Relaxed structures from a DFT study of interstitial H near the interface of Al2O3 on Ge(001)

They can include metastable forms and reference structures, such as a clean host or a free molecule. Learned potentials proposed many of the starting structures, and made any amorphous part.

A periodic cell (Al104Ge192H9O180, charge +1), relaxed in HSE06:
485
Lattice="11.3521 11.3521 0 -11.3521 11.3521 0 0.9681 0.4424 29.8057" pbc="T T T"
O -2.812 8.729 0.074
O 8.544 8.758 0.089
Ge -6.33 10.556 0.432
Ge -9.282 13.309 0.521
Ge -6.95 15.579 0.481
Ge 4.402 15.595 0.481
Ge 5.162 10.588 0.626
Ge 2.1 13.335 0.586
Ge -0.742 4.885 0.736
Ge -3.873 12.774 0.667
Ge 7.516 12.81 0.707
Ge 1.093 6.566 0.785
Ge -3.883 7.444 0.813
Ge -0.727 16.226 0.751
Ge 1.095 17.908 0.81
Ge -3.838 18.801 0.834
Ge -1.487 9.694 0.875
Ge -1.452 21.068 0.867
Ge 0.33 3.056 1.932
Ge 3.098 5.766 1.94
Ge -7.997 11.654 1.896
Ge -5.362 14.29 1.918
Ge 5.998 14.317 1.93
Ge -5.501 8.803 1.988
Ge 3.381 11.695 1.984
Ge 0.328 14.405 1.969
Ge 3.096 17.112 1.96
Ge -2.49 5.861 2.098
Ge 0.255 8.486 2.085
Ge 5.944 8.782 2.096
Ge -2.474 17.198 2.115
Ge 0.27 19.841 2.074
Ge -2.563 11.434 2.179
Ge 8.823 11.438 2.194
Ge -9.577 10.129 3.232
Ge -6.865 7.268 3.342
Ge 1.767 10.13 3.261
Ge -1.031 1.575 3.401
Ge -3.991 4.427 3.383
Ge 4.48 7.261 3.358
Ge -1.052 12.909 3.397
Ge -4.003 15.766 3.369
Ge 1.784 4.341 3.465
Ge -4 10.021 3.54
Ge -6.709 12.953 3.491
Ge 4.687 12.988 3.547
Ge 1.791 15.689 3.489
Ge -1.154 7.237 3.627
Ge 7.416 10.044 3.604
Ge -1.138 18.598 3.625
Ge -2.528 2.991 4.793
Ge -5.397 5.871 4.795
Ge -8.25 8.694 4.779
Ge 3.103 8.693 4.794
Ge -10.961 11.498 4.795
Ge 0.373 11.502 4.806
Ge -2.538 14.338 4.788
Ge -5.395 17.21 4.798
Ge 0.334 5.765 4.881
Ge -5.357 11.5 4.914
Ge -8.168 14.32 4.903
Ge 3.186 14.328 4.936
Ge 0.337 17.12 4.889
Ge -2.566 8.67 4.976
Ge 6.018 11.505 4.951
Ge -2.529 20.01 5.011
Ge -6.815 10.069 6.25
Ge -1.117 4.376 6.264
Ge -3.988 7.221 6.313
Ge 1.713 7.254 6.257
Ge -1.085 10.114 6.269
Ge 4.541 10.07 6.261
Ge -9.592 12.895 6.291
Ge -3.919 12.928 6.278
Ge 1.756 12.891 6.301
Ge 7.453 12.94 6.301
Ge -1.12 15.725 6.259
Ge -6.772 15.787 6.268
Ge 4.588 15.801 6.28
Ge -3.986 18.567 6.316
Ge 1.72 18.612 6.256
Ge -1.059 21.474 6.281
Ge 0.302 2.969 7.683
Ge -2.529 5.798 7.688
Ge 3.15 5.841 7.681
Ge -5.401 8.671 7.694
Ge 0.29 8.657 7.69
Ge 5.954 8.666 7.699
Ge -8.19 11.472 7.707
Ge -2.5 11.52 7.706
Ge 3.16 11.469 7.714
Ge 8.866 11.519 7.715
Ge 0.296 14.323 7.685
Ge -5.357 14.351 7.685
Ge 6 14.359 7.694
Ge -2.528 17.144 7.69
Ge 3.151 17.201 7.687
Ge 0.304 20.011 7.698
Ge -1.09 1.579 9.139
Ge -3.924 4.392 9.117
Ge 1.721 4.408 9.096
Ge -1.131 7.231 9.121
Ge -6.802 7.259 9.114
Ge 4.548 7.252 9.111
Ge -9.627 10.07 9.1
Ge -3.953 10.086 9.1
Ge 1.716 10.065 9.096
Ge 7.404 10.086 9.101
Ge -6.772 12.911 9.111
Ge -1.099 12.929 9.133
Ge 4.582 12.914 9.113
Ge -3.928 15.737 9.111
Ge 1.721 15.763 9.095
Ge -1.128 18.584 9.118
Ge 3.109 2.947 10.521
Ge 0.313 5.823 10.549
Ge 6 5.832 10.475
Ge 3.107 8.648 10.515
Ge -2.56 8.655 10.541
Ge 8.795 8.653 10.541
Ge 0.333 11.503 10.51
Ge 11.69 11.503 10.515
Ge 3.108 14.301 10.52
Ge 0.313 17.176 10.549
Ge 6.001 17.189 10.478
Ge 3.11 20.005 10.52
Ge -5.332 11.523 10.556
Ge 6.022 11.522 10.554
Ge -2.534 14.325 10.552
Ge 8.822 14.327 10.555
Ge 4.576 4.399 11.828
Ge 4.576 15.753 11.828
Ge -6.83 10.09 11.884
Ge -1.117 10.123 11.886
Ge 4.522 10.087 11.878
Ge 10.237 10.123 11.886
Ge 1.704 1.533 12.012
Ge -1.08 4.358 11.958
Ge -3.993 7.224 11.968
Ge 7.359 7.222 11.964
Ge 1.705 7.276 11.988
Ge -3.903 12.918 12.027
Ge 1.701 12.885 12.007
Ge 7.45 12.918 12.027
Ge -1.081 15.709 11.954
Ge 1.705 18.631 11.988
Ge -2.508 5.788 13.332
Ge 3.186 5.776 13.265
Ge -5.484 8.67 13.316
Ge 5.87 8.669 13.313
Ge -5.406 14.404 13.321
Ge 5.947 14.404 13.319
Ge -2.507 17.14 13.33
Ge 3.185 17.13 13.264
Ge 0.272 8.781 13.361
Ge -8.204 11.437 13.406
Ge 3.148 11.436 13.4
Ge -2.392 11.513 13.428
Ge 8.96 11.512 13.429
Ge 0.272 20.133 13.363
Ge 0.217 2.878 13.468
Ge 0.216 14.23 13.465
Ge -3.999 10.101 14.603
Ge 7.353 10.099 14.605
Ge 1.806 15.673 14.65
Ge 1.809 4.32 14.652
Ge -1.164 7.326 14.692
Ge -6.698 12.856 14.729
Ge 4.653 12.856 14.723
Ge -1.164 18.677 14.693
Ge 4.481 7.206 14.762
Ge -3.879 15.684 14.781
Ge 7.473 15.681 14.783
Ge 4.479 18.558 14.763
Ge 1.651 10.156 14.92
Ge 1.649 21.509 14.924
Ge -1.223 12.991 15.146
Ge 10.131 12.989 15.148
Ge 0.419 5.901 15.83
Ge 0.417 17.252 15.833
Ge -5.082 6.057 15.997
Ge 6.271 6.058 15.998
Ge -2.807 8.585 16.04
Ge 8.548 8.586 16.045
Ge 6.446 11.85 15.982
Ge -4.903 11.85 15.983
Ge -8.246 14.145 16.116
Ge 3.104 14.145 16.11
Ge 2.783 8.359 16.16
Ge 2.78 19.71 16.162
Ge -3.432 13.833 16.387
Ge 7.924 13.828 16.39
Ge 0.574 0.441 16.574
Ge 0.575 11.793 16.565
O -3.898 7.252 16.674
O 7.458 7.252 16.68
O 1.506 7.065 16.823
O 1.502 18.418 16.826
H -0.305 5.22 17.008
H -0.307 16.57 17.011
O 1.768 1.909 17.092
O 1.766 13.262 17.087
O -2.261 9.5 17.389
O 9.098 9.495 17.396
H -5.418 11.488 17.363
H 5.928 11.487 17.36
O -4.975 14.494 17.377
O 6.38 14.488 17.38
O -7.77 9.118 17.473
O 3.588 9.118 17.471
O 3.581 14.896 17.646
O 3.581 3.543 17.653
O 5.788 5.844 17.721
O 5.788 17.192 17.721
O 0.355 10.987 18.07
O -2.654 13.679 18.055
O 8.702 13.672 18.058
O 0.351 22.349 18.083
O -4.882 9.151 18.206
O 6.481 9.154 18.21
Al -6.107 15.575 18.4
Al 5.248 15.57 18.398
Al -4.758 7.348 18.544
Al 6.604 7.348 18.544
Al 1.834 3.141 18.574
Al 0.98 6.745 18.581
Al 1.834 14.498 18.567
Al 0.981 18.105 18.587
Al -6.574 9.169 18.692
Al 4.787 9.173 18.687
O 1.678 5.079 18.802
O 1.679 16.437 18.804
O 0.052 3.051 18.982
Al -3.011 9.363 18.991
Al 8.35 9.361 19
Al 7.043 13.746 18.979
Al -4.315 13.753 18.976
O 0.05 14.41 18.974
O 1.248 8.311 19.184
O -5.577 12.612 19.208
O 5.786 12.601 19.212
O 1.252 19.672 19.186
O -0.612 6.194 19.323
O -0.608 17.552 19.332
O -3.219 7.569 19.386
Al 0.333 9.768 19.366
O -3.214 18.919 19.397
Al 0.336 21.127 19.379
Al -1.496 13.575 19.527
Al 9.861 13.566 19.537
O -6.299 7.669 19.573
O 5.06 7.671 19.568
O -4.762 15.289 19.735
O 6.591 15.281 19.737
O 4.357 4.775 19.828
O -1.298 9.154 19.833
O 4.357 16.12 19.824
O -1.293 20.507 19.844
O -6.905 10.386 19.927
O 4.454 10.385 19.924
Al -0.164 4.569 20.025
O -3.654 10.649 20.044
Al -0.16 15.924 20.025
O 7.708 10.641 20.063
O 2.484 3.006 20.226
Al -5.338 11.282 20.211
Al 6.026 11.274 20.219
O 2.483 14.357 20.217
Al 2.697 4.916 20.325
Al -1.577 7.424 20.317
O -3.254 13.233 20.339
O 8.105 13.223 20.342
Al 2.699 16.27 20.324
Al -1.571 18.779 20.333
O -1.1 12.046 20.535
O 10.262 12.044 20.559
O -1.598 3.729 20.674
O 1.352 10.685 20.68
O -1.596 15.084 20.671
O 1.351 22.039 20.696
O 2.939 6.566 21.073
Al -8.264 10.466 21.086
Al 3.089 10.465 21.073
Al -5.743 15.773 21.134
Al 5.606 15.764 21.133
O 2.943 17.917 21.081
Al 4.511 7.477 21.244
O 1.049 4.955 21.272
Al -2.813 11.661 21.331
Al 8.553 11.656 21.347
O 1.052 16.305 21.276
Al 4.515 18.836 21.26
Al 0.257 11.783 21.622
Al -2.961 14.468 21.592
Al 8.389 14.463 21.594
O 5.64 6.12 21.7
O -0.207 7.358 21.711
Al 11.618 11.782 21.653
O 5.637 17.461 21.696
O -0.197 18.712 21.723
O -2.597 6.958 21.805
O -2.588 18.324 21.826
Al 2.718 2.382 21.87
Al 1.377 6.602 21.909
Al 2.715 13.731 21.858
Al 1.384 17.948 21.923
O -7.85 8.98 22.002
O 3.509 8.976 21.987
O -5.111 11.501 21.988
O 6.243 11.497 21.998
O -7.915 11.996 22.013
O 3.434 11.991 22.008
O -5.128 8.491 22.108
O 6.234 8.502 22.126
O -6.793 14.644 22.06
O 4.549 14.635 22.055
O 0.963 1.884 22.324
Al -4.297 6.96 22.275
Al 7.061 6.97 22.286
O 0.955 13.233 22.301
O 7.245 15.547 22.337
O -4.097 15.564 22.334
O -2.548 13.017 22.557
O 8.798 13.019 22.568
O -2.875 10.33 22.655
O 8.493 10.336 22.684
Al -1.338 7.08 23.038
Al -4.613 9.86 23.088
Al 6.753 9.868 23.104
O -0.107 10.869 23.118
Al -6.461 11.937 23.058
Al 4.886 11.936 23.056
Al -1.323 18.446 23.058
O 11.264 10.883 23.159
O 2.573 3.236 23.496
O 2.558 14.586 23.484
O 1.692 6.692 23.572
O 1.699 18.037 23.585
Al 3.855 9.047 23.734
Al -7.51 9.052 23.756
Al -7.058 14.795 23.805
Al 4.279 14.799 23.798
O -3.978 6.419 23.944
Al -1.62 10.231 23.933
O -6.255 10.364 23.866
O 5.097 10.367 23.878
Al 0.893 2.676 24.043
Al 9.753 10.242 23.974
Al 0.872 14.042 24.01
O -3.977 17.781 23.958
Al -4.246 15.926 24.093
Al 7.092 15.917 24.092
O -0.992 5.766 24.217
O -1.374 8.439 24.155
O -0.981 17.129 24.237
O -1.361 19.797 24.183
O -6.528 13.166 24.308
Al -2.492 13.174 24.267
O 4.806 13.167 24.306
Al 8.852 13.174 24.277
O -1.071 2.876 24.427
O 4.416 7.592 24.407
O -1.061 14.234 24.405
O 4.418 18.936 24.387
Al 1.021 10.888 24.505
O -6.057 16.109 24.529
O 5.286 16.105 24.519
O -8.773 10.008 24.637
O 2.573 10.016 24.593
O -3.982 14.102 24.552
O 7.355 14.09 24.572
Al 1.04 22.255 24.56
Al 0.752 5.901 24.696
Al 0.764 17.267 24.727
O -4.228 9.105 24.819
O 7.122 9.111 24.841
O -2.325 11.55 24.969
O 9.009 11.558 24.996
O 1.293 12.564 24.999
O 1.313 1.224 25.05
O 0.862 4.224 25.17
O 0.86 15.576 25.174
Al -1.437 4.38 25.381
Al 4.898 6.323 25.434
Al -3.738 7.453 25.354
Al 7.634 7.462 25.37
Al -1.419 15.73 25.381
Al 4.886 17.676 25.43
O -0.136 10.037 25.55
O -0.146 21.411 25.581
O -3.213 4.69 25.661
O -3.196 16.042 25.663
Al -0.668 8.227 25.901
Al -0.643 19.599 25.94
Al -6.18 12.807 26.048
Al 5.161 12.818 26.042
O 0.634 6.958 26.115
O 0.66 18.321 26.146
Al -4.945 9.963 26.249
O -4.775 11.716 26.161
O 6.552 11.718 26.189
Al 6.404 9.965 26.263
Al 3.219 10.146 26.3
Al -4.046 14.566 26.306
Al 7.289 14.575 26.321
O -2.333 7.613 26.387
Al -8.115 10.139 26.358
O 3.698 11.919 26.44
O -2.323 18.987 26.415
O -5.029 6.87 26.461
O 6.333 6.878 26.474
O -7.639 11.93 26.459
Al 2.096 12.792 26.644
O 2.763 14.431 26.645
O 2.746 3.101 26.673
O 3.761 5.891 26.734
Al -2.962 11.656 26.7
Al 8.382 11.669 26.727
Al -9.239 12.789 26.749
O 3.763 17.209 26.717
O -5.682 14.305 26.812
O 5.643 14.317 26.817
Al 0.895 3.828 26.945
O 2.718 8.497 26.884
O -6.481 9.601 26.948
O 4.844 9.589 26.945
O -2.833 13.473 26.878
O 8.49 13.485 26.924
Al 0.909 15.176 26.95
O -0.915 4.043 27.036
O -0.901 15.371 27.037
O 2.755 19.849 26.96
Al 2.09 6.821 27.237
O -9.667 10.967 27.216
O 1.666 10.973 27.187
O -3.444 9.947 27.301
O 7.887 9.959 27.332
Al 2.146 18.173 27.267
Al -0.121 10.534 27.374
Al -0.097 21.921 27.428
O 0.571 2.159 27.475
O -1.37 11.722 27.547
O 0.6 13.49 27.471
Al 3.434 4.358 27.622
O -0.667 8.879 27.616
O 9.969 11.734 27.574
Al 3.459 15.68 27.61
O -0.658 20.259 27.649
Al -1.213 13.602 27.739
Al 10.129 13.618 27.755
O 1.749 5.097 27.856
Al -2.393 8.641 27.912
Al 8.968 8.67 27.937
O 1.775 16.418 27.862
Al 3.908 8.51 28.244
Al -4.97 6.819 28.267
Al 6.413 6.817 28.28
Al 3.878 19.965 28.422
O 2.519 7.39 28.929
O -3.361 7.457 28.894
H -5.799 10.503 28.885
Al 2.03 11.12 28.925
O 6.238 16.542 28.877
O -5.102 16.55 28.893
O -3.355 18.831 28.921
O 5.239 7.796 29.027
Al -9.219 11.04 28.98
O -8.766 12.717 29.001
O 2.548 18.667 28.969
O -6.11 7.787 29.057
H 5.627 10.443 29.111
O 2.634 12.695 29.096
H -0.361 5.044 29.172
H -0.35 16.362 29.194
O 3.304 9.955 29.284
O 0.397 10.718 29.273
O 0.418 22.139 29.291
O 3.952 3.78 29.366
O -8.058 9.921 29.438
O -1.749 13.919 29.4
O 9.616 13.957 29.422
O 3.966 15.113 29.378
H 4.118 10.445 29.483
O -4.047 12.095 29.692
O 7.335 12.123 29.72

A periodic cell (Al104Ge192H9O180, net moment 1 μB), relaxed in HSE06:
485
Lattice="11.3521 11.3521 0 -11.3521 11.3521 0 0.9681 0.4424 29.8057" pbc="T T T"
O -2.82 8.744 0.076
O 8.543 8.729 0.077
Ge 5.161 10.613 0.293
Ge -6.339 10.549 0.434
Ge 2.108 13.402 0.446
Ge 4.412 15.603 0.45
Ge -9.29 13.305 0.522
Ge -6.965 15.585 0.482
Ge 7.543 12.774 0.63
Ge -0.764 4.853 0.729
Ge -3.887 12.773 0.674
Ge -0.75 16.209 0.747
Ge 1.064 6.523 0.807
Ge -3.881 7.447 0.813
Ge 7.464 7.448 0.814
Ge 1.082 17.892 0.796
Ge -1.473 9.701 0.867
Ge -1.463 21.049 0.857
Ge 3.624 11.929 1.638
Ge 0.305 3.03 1.932
Ge 5.824 8.831 1.944
Ge -8.012 11.642 1.895
Ge -5.382 14.286 1.919
Ge 5.999 14.278 1.87
Ge 0.335 14.375 1.934
Ge 3.089 17.1 1.943
Ge 3.068 5.744 1.957
Ge -5.509 8.793 1.987
Ge -2.527 5.817 2.082
Ge 0.15 8.385 2.104
Ge -2.509 17.194 2.096
Ge 0.254 19.82 2.068
Ge -2.574 11.418 2.174
Ge 8.798 11.419 2.176
H 2.454 10.83 2.339
Ge -9.595 10.111 3.226
Ge -4.017 4.385 3.345
Ge -6.879 7.252 3.333
Ge 4.457 7.274 3.314
Ge -1.055 1.545 3.394
Ge -1.061 12.891 3.384
Ge -4.021 15.756 3.369
Ge 1.755 4.313 3.473
Ge 1.53 9.883 3.453
Ge -4.014 10.011 3.54
Ge 7.337 10.01 3.516
Ge -6.727 12.942 3.491
Ge 4.687 12.989 3.497
Ge 1.772 15.673 3.462
Ge -1.238 7.166 3.641
Ge -1.168 18.581 3.61
Ge -2.56 2.96 4.779
Ge -5.422 5.827 4.774
Ge 5.927 5.863 4.771
Ge 3.065 8.594 4.848
Ge -8.267 8.675 4.771
Ge -10.985 11.475 4.79
Ge -2.55 14.321 4.776
Ge 0.295 5.729 4.888
Ge -5.376 11.486 4.912
Ge 0.279 11.459 4.862
Ge 5.973 11.467 4.903
Ge -8.194 14.298 4.908
Ge 3.151 14.287 4.898
Ge 0.313 17.101 4.869
Ge -2.609 8.638 4.985
Ge -2.587 20.004 4.959
Ge 4.502 10.042 6.246
Ge -6.835 10.051 6.246
Ge -1.139 15.708 6.249
Ge 1.696 18.59 6.241
Ge -1.151 4.337 6.265
Ge -4.03 7.185 6.31
Ge 1.681 7.179 6.301
Ge -1.157 10.081 6.314
Ge -9.617 12.869 6.292
Ge -3.935 12.912 6.275
Ge 1.725 12.855 6.288
Ge 7.408 12.901 6.271
Ge -6.795 15.778 6.255
Ge 4.552 15.76 6.256
Ge -4.012 18.556 6.296
Ge -1.104 21.45 6.252
Ge 0.274 2.94 7.686
Ge -2.557 5.772 7.684
Ge 3.125 5.787 7.71
Ge -5.433 8.644 7.694
Ge 0.262 8.628 7.696
Ge 5.927 8.648 7.686
Ge 3.134 11.446 7.708
Ge -8.212 11.45 7.705
Ge -2.554 11.497 7.734
Ge 8.831 11.496 7.698
Ge -5.377 14.34 7.672
Ge 0.275 14.299 7.674
Ge 5.971 14.33 7.676
Ge -2.551 17.132 7.674
Ge 3.125 17.172 7.67
Ge 0.27 19.992 7.675
Ge 1.695 4.364 9.116
Ge -1.159 7.204 9.125
Ge 4.525 7.232 9.106
Ge 1.691 10.043 9.094
Ge -3.998 10.06 9.118
Ge 7.376 10.064 9.093
Ge -6.792 12.896 9.105
Ge -1.123 12.909 9.129
Ge 4.557 12.892 9.105
Ge 10.229 12.902 9.132
Ge -3.948 15.725 9.102
Ge 1.696 15.74 9.087
Ge 7.398 15.717 9.107
Ge -1.151 18.566 9.109
Ge 4.518 18.584 9.107
Ge 1.694 21.4 9.089
Ge 3.09 2.916 10.533
Ge 5.982 5.817 10.472
Ge -2.583 8.634 10.544
Ge 3.087 8.631 10.512
Ge 8.775 8.636 10.535
Ge 0.311 11.486 10.508
Ge 6.001 11.505 10.55
Ge 11.665 11.482 10.511
Ge -2.553 14.312 10.547
Ge 3.088 14.283 10.515
Ge 8.798 14.306 10.548
Ge 0.292 17.159 10.542
Ge 5.977 17.167 10.472
Ge 3.082 19.984 10.513
Ge 0.291 5.801 10.552
Ge -5.364 11.507 10.564
Ge 4.558 4.383 11.826
Ge 4.555 15.735 11.826
Ge -6.86 10.071 11.886
Ge -1.136 10.105 11.886
Ge 4.502 10.072 11.877
Ge 10.216 10.103 11.886
Ge 1.682 1.506 12.017
Ge -1.103 4.337 11.957
Ge -4.016 7.203 11.966
Ge 7.342 7.206 11.962
Ge 1.686 7.259 11.986
Ge -3.922 12.904 12.024
Ge 1.682 12.869 12.005
Ge 7.429 12.901 12.024
Ge -1.101 15.695 11.952
Ge 1.683 18.612 11.986
Ge -2.526 5.773 13.331
Ge 3.171 5.764 13.264
Ge -5.501 8.656 13.313
Ge 5.855 8.657 13.311
Ge -5.419 14.393 13.321
Ge 5.931 14.392 13.319
Ge -2.523 17.128 13.33
Ge 3.168 17.116 13.263
Ge 0.259 8.768 13.362
Ge -8.224 11.417 13.414
Ge 3.132 11.425 13.4
Ge -2.41 11.501 13.427
Ge 8.943 11.5 13.427
Ge 0.257 20.119 13.365
Ge 0.201 2.865 13.469
Ge 0.202 14.22 13.464
Ge -4.018 10.09 14.604
Ge 7.335 10.09 14.605
Ge 1.793 4.31 14.653
Ge -1.178 7.312 14.69
Ge -6.712 12.845 14.726
Ge 4.64 12.845 14.725
Ge 1.792 15.662 14.653
Ge -1.178 18.664 14.695
Ge 4.469 7.193 14.762
Ge -3.891 15.672 14.784
Ge 7.458 15.669 14.785
Ge 4.466 18.545 14.763
Ge 1.638 10.147 14.924
Ge 1.633 21.494 14.932
Ge -1.232 12.977 15.146
Ge 10.118 12.976 15.149
Ge 0.407 5.894 15.835
Ge 0.405 17.243 15.838
Ge -5.09 6.05 16.001
Ge 6.263 6.052 16.001
Ge -2.815 8.58 16.039
Ge 8.538 8.582 16.042
Ge -4.916 11.844 15.985
Ge 6.434 11.842 15.985
Ge -8.254 14.139 16.115
Ge 3.098 14.14 16.115
Ge 2.777 8.353 16.162
Ge 2.775 19.702 16.165
Ge -3.432 13.822 16.391
Ge 7.916 13.82 16.393
Ge 0.568 0.438 16.576
Ge 0.57 11.79 16.573
O -3.903 7.246 16.677
O 7.448 7.249 16.679
O 1.496 7.062 16.823
O 1.495 18.41 16.826
H -0.314 5.214 17.014
H -0.316 16.561 17.016
O 1.763 1.906 17.095
O 1.764 13.257 17.095
O -2.258 9.492 17.385
O 9.092 9.496 17.387
H -5.439 11.481 17.361
H 5.908 11.48 17.361
O -4.969 14.491 17.381
O 6.381 14.488 17.383
O -7.761 9.108 17.47
O 3.591 9.11 17.469
O 3.582 3.539 17.65
O 5.784 5.841 17.726
O 3.582 14.89 17.651
O 5.785 17.192 17.726
O 0.354 10.992 18.082
O -2.646 13.674 18.058
O 8.704 13.674 18.06
O 0.352 22.346 18.085
O -4.873 9.151 18.209
O 6.477 9.155 18.212
Al -6.101 15.57 18.404
Al 5.25 15.569 18.405
Al -4.751 7.347 18.549
Al 6.6 7.35 18.549
Al 1.84 3.147 18.577
Al 0.986 6.751 18.587
Al 1.84 14.497 18.579
Al 0.986 18.102 18.59
Al -6.566 9.171 18.691
Al 4.784 9.172 18.693
O 1.688 5.086 18.805
O 1.687 16.436 18.806
O 0.058 3.059 18.983
Al -2.999 9.361 18.994
Al 8.352 9.363 18.996
Al -4.301 13.753 18.982
Al 7.049 13.751 18.985
O 0.058 14.409 18.983
O 1.259 8.319 19.184
O -5.558 12.606 19.206
O 5.793 12.603 19.21
O 1.258 19.671 19.184
O -0.604 6.199 19.328
O -0.604 17.55 19.329
O -3.21 7.568 19.391
Al 0.345 9.774 19.381
O -3.211 18.921 19.389
Al 0.343 21.127 19.382
Al -1.486 13.57 19.541
Al 9.866 13.572 19.541
O -6.29 7.673 19.576
O 5.061 7.674 19.577
O -4.755 15.288 19.734
O 6.595 15.287 19.736
O 4.364 4.773 19.829
O -1.288 9.155 19.833
O 4.363 16.125 19.83
O -1.288 20.507 19.835
O -6.893 10.391 19.923
O 4.457 10.389 19.929
Al -0.154 4.575 20.032
Al -0.154 15.925 20.032
O -3.635 10.648 20.05
O 7.717 10.648 20.055
O 2.492 3.011 20.226
Al -5.319 11.278 20.214
Al 6.032 11.276 20.218
O 2.491 14.361 20.228
Al 2.707 4.924 20.329
Al -1.564 7.429 20.327
O -3.239 13.233 20.346
O 8.111 13.234 20.349
Al 2.706 16.274 20.33
Al -1.566 18.78 20.326
O -1.083 12.048 20.558
O 10.268 12.051 20.556
O -1.588 3.735 20.678
O 1.362 10.689 20.695
O -1.587 15.085 20.679
O 1.362 22.044 20.692
O 2.954 6.573 21.08
Al -8.251 10.475 21.084
Al 3.1 10.472 21.091
Al -5.732 15.774 21.137
Al 5.619 15.775 21.139
O 2.952 17.925 21.078
O 1.06 4.965 21.275
Al 4.525 7.493 21.266
Al -2.801 11.661 21.348
O 1.06 16.314 21.275
Al 4.525 18.843 21.264
Al 8.552 11.663 21.351
Al 11.626 11.792 21.65
Al -2.949 14.466 21.605
Al 8.404 14.468 21.606
O 5.651 6.122 21.697
O -0.189 7.371 21.712
Al 0.275 11.788 21.653
O 5.653 17.475 21.696
O -0.191 18.721 21.713
O -2.575 6.974 21.818
O -2.58 18.328 21.815
Al 2.731 2.387 21.87
Al 1.393 6.611 21.918
Al 2.729 13.739 21.874
Al 1.391 17.96 21.917
O -7.836 8.99 21.997
O 3.517 8.988 22.008
O -5.085 11.512 21.986
O 6.263 11.51 21.99
O -7.896 12.003 22.008
O 3.453 12.001 22.014
O -5.104 8.506 22.108
O 6.244 8.505 22.111
O -6.78 14.643 22.061
O 4.565 14.647 22.062
O 0.977 1.891 22.32
Al -4.279 6.974 22.279
Al 7.07 6.973 22.281
O 0.975 13.24 22.323
O -4.09 15.565 22.331
O 7.261 15.565 22.333
O -2.54 13.019 22.57
O 8.818 13.024 22.572
O -2.847 10.335 22.672
O 8.503 10.341 22.677
Al -1.319 18.456 23.049
Al -1.31 7.102 23.052
Al -4.588 9.864 23.102
Al 6.764 9.865 23.103
Al -6.44 11.949 23.054
Al 4.909 11.944 23.059
O -0.07 10.884 23.157
O 11.277 10.891 23.152
O 2.584 3.246 23.491
O 2.581 14.594 23.498
O 1.705 6.71 23.578
O 1.71 18.047 23.576
Al -7.493 9.071 23.751
Al 3.86 9.063 23.765
Al -7.049 14.803 23.808
Al 4.302 14.803 23.809
O -3.96 6.435 23.948
O -6.234 10.376 23.861
O 5.118 10.373 23.868
O -3.963 17.785 23.949
Al 0.907 2.692 24.043
Al -1.586 10.245 23.96
Al 9.763 10.254 23.967
Al 0.901 14.038 24.045
Al -4.242 15.932 24.091
Al 7.113 15.934 24.093
O -0.966 5.788 24.229
O -1.34 8.456 24.173
O -0.977 17.138 24.221
O -1.349 19.811 24.168
O -6.519 13.173 24.308
Al -2.483 13.18 24.282
O 4.838 13.174 24.308
Al 8.877 13.186 24.285
O -1.046 2.895 24.419
O 4.431 7.589 24.387
O -1.055 14.239 24.414
O 4.437 18.95 24.367
O -6.049 16.118 24.524
O 5.305 16.12 24.52
O -8.757 10.024 24.631
O 2.598 10.022 24.643
Al 1.054 10.911 24.565
O -3.977 14.106 24.553
O 7.384 14.113 24.558
Al 1.052 22.267 24.555
Al 0.779 5.93 24.722
Al 0.766 17.278 24.712
O -4.212 9.113 24.827
O 7.141 9.11 24.826
O 1.328 1.235 25.044
O -2.312 11.558 24.984
O 9.034 11.567 24.993
O 1.32 12.585 25.053
O 0.887 4.244 25.168
O 0.857 15.592 25.165
Al -1.413 4.398 25.379
Al 4.902 6.336 25.437
Al -3.706 7.464 25.365
Al 7.639 7.46 25.367
Al -1.416 15.743 25.373
Al 4.904 17.698 25.418
O -0.123 10.06 25.587
O -0.131 21.418 25.573
O -3.189 4.709 25.659
O -3.194 16.052 25.655
Al -0.628 8.257 25.935
Al -0.641 19.613 25.922
Al -6.166 12.815 26.049
O 0.678 6.988 26.137
Al 5.187 12.818 26.05
O 0.662 18.349 26.116
O -4.764 11.723 26.165
O 6.592 11.73 26.178
Al -4.931 9.971 26.257
Al 6.43 9.975 26.253
Al -4.038 14.577 26.306
Al 7.319 14.585 26.312
O -2.304 7.638 26.4
Al -8.103 10.155 26.355
Al 3.254 10.158 26.367
O -2.308 18.981 26.398
O -5.012 6.883 26.457
O 6.341 6.877 26.467
O -7.625 11.937 26.459
O 3.725 11.945 26.463
O 2.773 3.105 26.663
O 3.775 5.883 26.728
Al -2.945 11.661 26.714
Al 8.405 11.677 26.737
Al -9.224 12.8 26.747
O 2.745 14.464 26.653
O 3.752 17.257 26.687
Al 2.121 12.802 26.758
O -5.672 14.314 26.814
O 5.684 14.316 26.81
Al 0.921 3.849 26.943
O -6.473 9.602 26.942
O 4.889 9.609 26.937
O -2.826 13.481 26.876
O 8.534 13.502 26.895
Al 0.89 15.193 26.939
O -0.889 4.064 27.031
O 2.767 8.519 26.971
O -0.916 15.403 27.034
O 2.75 19.877 26.958
O -9.659 10.98 27.212
O 1.696 10.983 27.229
Al 2.126 18.212 27.247
Al 2.149 6.848 27.272
O -3.436 9.958 27.311
O 7.924 9.954 27.307
Al -0.079 10.566 27.437
Al -0.085 21.92 27.421
O 0.596 2.178 27.466
O 0.574 13.524 27.477
Al 3.454 4.36 27.622
O -0.643 8.904 27.65
O -1.365 11.731 27.58
O 10.001 11.75 27.564
Al 3.415 15.749 27.576
O -0.649 20.259 27.637
Al 10.161 13.634 27.741
Al -1.218 13.62 27.752
O 1.74 16.469 27.824
O 1.776 5.1 27.865
Al -2.371 8.666 27.93
Al 8.979 8.654 27.926
Al -4.953 6.832 28.263
Al 6.383 6.827 28.273
Al 3.881 8.634 28.438
Al 3.876 19.968 28.419
H 5.621 10.522 28.787
O -3.357 7.479 28.892
H -5.796 10.494 28.884
O -5.127 16.553 28.887
O 6.299 16.559 28.884
O -3.359 18.816 28.893
O 2.524 7.357 28.982
O -6.119 7.775 29.048
Al -9.218 11.039 28.978
Al 2.148 11.064 28.995
O -8.765 12.714 28.999
O 2.583 12.748 28.986
O 2.533 18.681 28.959
O 5.242 7.797 29.062
H -0.375 5.011 29.163
H -0.36 16.356 29.181
O 0.439 10.766 29.313
O 3.941 15.225 29.293
O 0.423 22.122 29.289
O 3.952 3.766 29.372
O -8.051 9.926 29.438
O 3.34 9.97 29.434
O -1.779 13.943 29.407
O 9.67 13.978 29.412
O 7.518 12.039 29.536
O -4.062 12.095 29.697
